First-principles data

compound  system  functional  remark  result
monoclinic HfO2(-111) hydroxylated to 2.3 bridged and 2.3 terminal OH groups/nm²  C atom (in C3H8HfN; bonded to 3 H and C) of the adsorbed product of the step O-H* + (O)2Hf(NEtMe)2* → (O)3Hf(NEtMe)* + HNEtMe (earlier: Hf(NEtMe)4 binds at O-H and loses NEtMe as HNEtMe, then the grafted group loses NEtMe as HNEtMe to another O-H), 0.76 nm⁻² coverage  PBEsol ΔSCF on r2SCAN+rVV10 geometries  not checked against measurements; the product may have lower forms  C 1s CLS (ref.: C bonded to 3 H and 1 C in gaseous Hf(NMeEt)4) -0.06 eV
bis(N,N'-diisopropylacetamidinato)nickel adsorbed on α-cristobalite SiO2(101) with 4.9 single silanols per nm²  0.61 intact molecules per nm²  HSE06-D3//r2SCAN+rVV10  the same calculation in r2SCAN+rVV10 missed its lab check  Ead (negative values indicate attraction to the surface) -1.26 eV